{"formula": "scheelite strontium tungstate", "sg": "I4_1/a", "case": "ε_[110] = -1.6%, uniaxial", "xc": "PET-MAD-S 1.6 (machine-learned potential)", "volume per atom [Å³ per atom]": 14.6}